the reaction (CH3)3CNH2* → (CH3)3CNH* + H* on Mo/N-terminated β-Mo2N(001)
functional: rev-vdW-DF2
N-H distance in the transition state (breaking bond): 1.48 Å
magnitude of the transition state's imaginary frequency (rigid slab): 1334 cm-1
net Bader charge on the adsorbate in the transition state: -0.40 e
zero-point correction to the forward barrier: -0.23 eV

reaction TiCp(NH)Cl* → TiCpNCl* + H* on N/Ti-terminated TiN(100)
functional: rev-vdW-DF2
N-H distance in the transition state (breaking bond): 1.39 Å
magnitude of the transition state's imaginary frequency (rigid slab): 1358 cm-1
net Bader charge on the adsorbate in the transition state: -0.34 e
zero-point correction to the forward barrier: -0.13 eV

hydrogenation of the surface acac ligand to Hacac* by N2H4*, leaving NH2NH*, on Ru(10-15), Hacac: acetylacetone (enol), acac: acetylacetonate
functional: rev-vdW-DF2
N-H distance in the transition state (breaking bond): 1.36 Å
O-H distance in the transition state (forming bond): 1.18 Å
magnitude of the transition state's imaginary frequency (rigid slab): 791 cm-1
net Bader charge on the adsorbate in the transition state: -0.55 e
zero-point correction to the forward barrier: -0.11 eV

splitting of adsorbed Ta(NH2)Cl into adsorbed Ta(NH)Cl and one hydrogen adatom on the nitrogen-terminated (10-11) plane of epsilon-phase TaN
functional: rev-vdW-DF2
N-H distance in the transition state (breaking bond): 1.43 Å
magnitude of the transition state's imaginary frequency (rigid slab): 1313 cm-1
net Bader charge on the adsorbate in the transition state: 0.02 e
zero-point correction to the forward barrier: -0.20 eV